Simulation summary

The reaction Mo(cht)(CO)3 → Mo(cht)(CO)2* + CO (Mo(cht)(CO)3 = tricarbonyl(cycloheptatriene)molybdenum) on beta-Si₃N₄ (0001) with 6.0 OH and 6.0 NH groups per nm² (1.50 nm² supercell, gas pressure 10 Pa) was studied in transition-state theory on r2SCAN+rVV10 (remark: not checked against measurements; the slab has a lower form), where its Ea for desorption of the gaseous product (Arrhenius, 250 °C) equals 0.09 eV, its log10 of the attempt frequency for desorption of the volatile product in s⁻¹ at 250 °C equals 13.6 and its log10 k_des (k_des in s⁻¹) for the gaseous product at 250 °C equals 12.7.
The reaction C4H12NOSi* + H2 → C4H13NOSi + H* at a full inhibitor layer of bis(dimethylamino)dimethylsilane (bound by SiMe2(NMe2)2 + H* → SiC4H12N* + C2H7N; 2.3 per nm²) on monoclinic ZrO₂(1̄11), hydroxylated (4.5 bridging OH per nm²) (1.33 nm² supercell, gas pressure 10 Pa) was studied in transition-state theory on rev-vdW-DF2//r2SCAN+rVV10 (remark: r2SCAN+rVV10 missed its lab check on layers' densities and losses; other bonds change too; with estimated vibrations), where its Ea for desorption of the gaseous product (Arrhenius, 250 °C) equals 0.98 eV and its log10 k_des (k_des in s⁻¹) for the gaseous product at 250 °C equals 11.8.
Within transition-state theory on HSE06-D3(BJ)//r2SCAN+rVV10, the reaction O-H* + HfCp2Me2 → O-Hf(C5H5)2Me* + CH4 (HfCp2Me2 = bis(cyclopentadienyl)dimethylhafnium) on a-SiO₂ with a surface OH coverage of 4.1 per nm² (1.45 nm² supercell, gas pressure 10 Pa) (remark: not checked against measurements; one patch of a glass that a learned potential made; the slab has a lower form) is found to have an Ea for desorption of the gaseous product (Arrhenius, 250 °C) of 0.07 eV and a log10 k_des (k_des in s⁻¹) for the gaseous product at 250 °C of 11.9.
The reaction O-H* + Hf(MeCp)2Me2 → O-Hf(MeCp)2Me* + CH4 (Hf(MeCp)2Me2 = dimethylbis(methylcyclopentadienyl)hafnium) on amorphous HfO2 with 6.7 OH per nm² (1.19 nm² cell, gas at 10 Pa) was studied in transition-state theory on ωB97M-V//r2SCAN+rVV10 (remark: not checked against measurements; one patch of a glass that a learned potential made), where its Ea for desorption of the gaseous product (Arrhenius, 250 °C) equals 0.20 eV and its log10 k_des (k_des in s⁻¹) for the gaseous product at 250 °C equals 11.0.
The reaction C6H5S* + H2 → PhSH + H* at a full inhibitor layer of benzenethiol (bound by PhSH + OH* → C6H5S* + H2O; 2.7 per nm²) on a-Al₂O₃ with a surface OH coverage of 7.2 per nm² (1.11 nm² supercell, gas pressure 10 Pa) was studied in transition-state theory on rev-vdW-DF2//r2SCAN+rVV10 (remark: r2SCAN+rVV10 missed its lab check on layers' densities and losses; one patch of a glass that a learned potential made; the reference surface relaxed to a lower form; the slab has a lower form), where its Ea for desorption of the gaseous product (Arrhenius, 250 °C) equals 0.75 eV and its log10 k_des (k_des in s⁻¹) for the gaseous product at 250 °C equals 10.7.
Within transition-state theory on optB88-vdW//r2SCAN+rVV10, the reaction Si-H* + Si2H6 → Si-SiH3* + SiH4 on H-terminated Si(110) (one H per top-layer Si atom) (1.25 nm² supercell, gas pressure 10 Pa) (remark: not checked against measurements) is found to have an Ea for desorption of the gaseous product (Arrhenius, 250 °C) of 0.12 eV and a log10 k_des (k_des in s⁻¹) for the gaseous product at 250 °C of 12.1.
Within transition-state theory on r2SCAN+rVV10, the reaction Ru(tmm)(CO)3 → Ru(tmm)(CO)2* + CO (Ru(tmm)(CO)3 = tricarbonyl(trimethylenemethane)ruthenium) at a full inhibitor layer of acetylacetone (enol) (bound by Hacac + OH* → C5H7O2* + H2O; 2.0 per nm²), less one molecule per cell, on a-TiO₂ with a surface OH coverage of 4.1 per nm² (1.46 nm² supercell, gas pressure 10 Pa) (remark: not checked against measurements; one patch of a glass that a learned potential made; with estimated vibrations) is found to have an Ea for desorption of the gaseous product (Arrhenius, 250 °C) of 0.24 eV, a log10 of the attempt frequency for desorption of the volatile product in s⁻¹ at 250 °C of 14.3 and a log10 k_des (k_des in s⁻¹) for the gaseous product at 250 °C of 12.0.
The reaction MoCl4* + H2 → MoHCl3* + HCl on Cu2O(100) with 5.6 bridging OH per nm² (a model of copper's native oxide), carrying the product of O-H* + MoCl5 → O-MoCl4* + HCl (1.43 nm² cell, gas at 10 Pa) was studied in transition-state theory on HSE06-D3(BJ)//r2SCAN+rVV10 (remark: not checked against measurements; its electronic state is in doubt), where its Ea for desorption of the gaseous product (Arrhenius, 250 °C) equals 0.29 eV and its log10 k_des (k_des in s⁻¹) for the gaseous product at 250 °C equals 12.0.
Within transition-state theory on r2SCAN+rVV10, the reaction N-H* + MoOCl4 → N-MoOCl3* + HCl on AlN(0001) with every outermost Al atom capped, 75% by NH₂ and 25% by NH₃ (1.00 nm² supercell, gas pressure 10 Pa) (remark: not checked against measurements; other bonds change too; the adsorbed by-product has given its proton to another atom; the polar slab has an unscreened field) is found to have an Ea for desorption of the gaseous product (Arrhenius, 250 °C) of 0.40 eV, a log10 of the attempt frequency for desorption of the volatile product in s⁻¹ at 250 °C of 16.4 and a log10 k_des (k_des in s⁻¹) for the gaseous product at 250 °C of 12.6.
Within transition-state theory on rev-vdW-DF2//r2SCAN+rVV10, the reaction C4H4N* + H2O → pyrrole + OH* at a full inhibitor layer of pyrrole (bound by pyrrole → C4H4N* + ½ H2; 4.0 per nm²) on clean Cu(111) (1.48 nm² supercell, gas pressure 10 Pa) (remark: r2SCAN+rVV10 missed its lab check on layers' densities and losses; other bonds change too) is found to have an Ea for desorption of the gaseous product (Arrhenius, 250 °C) of 0.81 eV and a log10 k_des (k_des in s⁻¹) for the gaseous product at 250 °C of 10.2.
Within transition-state theory on optB88-vdW//r2SCAN+rVV10, the reaction O-H* + SiMe2(NMe2)2 → O-SiMe2(NMe2)* + HNMe2 (with further changes of bonds; SiMe2(NMe2)2 = bis(dimethylamino)dimethylsilane) on amorphous WO₃ with 4.1 OH/nm² (model of the native oxide on W) (1.46 nm² supercell, gas pressure 10 Pa) (remark: not checked against measurements; one patch of a glass that a learned potential made; other bonds change too) is found to have an Ea for desorption of the gaseous product (Arrhenius, 250 °C) of 0.48 eV and a log10 k_des (k_des in s⁻¹) for the gaseous product at 250 °C of 11.5.
Within transition-state theory on optB88-vdW//r2SCAN+rVV10, the reaction OH* + BuSH → SBu* + H2O (BuSH = butanethiol) on amorphous Ta2O5 with 4.7 OH per nm² (1.27 nm² cell, gas at 10 Pa) (remark: not checked against measurements; one patch of a glass that a learned potential made; the slab has a lower form) is found to have an Ea for desorption of the gaseous product (Arrhenius, 250 °C) of 0.62 eV and a log10 k_des (k_des in s⁻¹) for the gaseous product at 250 °C of 10.0.
Within transition-state theory on r2SCAN+rVV10, the reaction NH2* + aniline → NHPh* + NH3 on amorphous Si₂N₂O (1.7 NH₂/nm², 3.4 OH/nm², 3.4 NH/nm²) (1.18 nm² supercell, gas pressure 10 Pa) (remark: not checked against measurements; its edge-sharing tetrahedra may be unusually reactive; one patch of a glass that a learned potential made; the slab has a lower form) is found to have an Ea for desorption of the gaseous product (Arrhenius, 250 °C) of 0.29 eV, a log10 of the attempt frequency for desorption of the volatile product in s⁻¹ at 250 °C of 14.9 and a log10 k_des (k_des in s⁻¹) for the gaseous product at 250 °C of 12.1.
The reaction C6H13S* + H2O → HexSH + OH* at a full inhibitor layer of hexanethiol (bound by HexSH → C6H13S* + ½ H2; 5.7 per nm²) on clean Ru(0001) (1.57 nm² supercell, gas pressure 10 Pa) was studied in transition-state theory on optB88-vdW//r2SCAN+rVV10 (remark: r2SCAN+rVV10 missed its lab check on layers' densities and losses), where its Ea for desorption of the gaseous product (Arrhenius, 250 °C) equals 1.87 eV and its log10 k_des (k_des in s⁻¹) for the gaseous product at 250 °C equals 1.3.
The reaction N-H* + HfCl4 → N-HfCl3* + HCl on TiN(111), with a full layer of NH in the places of the next N (0.93 nm² cell, gas at 10 Pa) was studied in transition-state theory on optB88-vdW//r2SCAN+rVV10 (remark: not checked against measurements), where its Ea for desorption of the gaseous product (Arrhenius, 250 °C) equals 0.38 eV and its log10 k_des (k_des in s⁻¹) for the gaseous product at 250 °C equals 10.7.
Within transition-state theory on optB88-vdW//r2SCAN+rVV10, the reaction O-H* + HfCl4 → O-HfCl3* + HCl on hydroxylated hexagonal La2O3(0001), with 10.0 OH per nm² (1.20 nm² cell, gas at 10 Pa) (remark: not checked against measurements; other bonds change too; the slab has a lower form; the surface has many forms, and lower ones may exist; with estimated vibrations) is found to have an Ea for desorption of the gaseous product (Arrhenius, 250 °C) of 0.46 eV and a log10 k_des (k_des in s⁻¹) for the gaseous product at 250 °C of 12.8.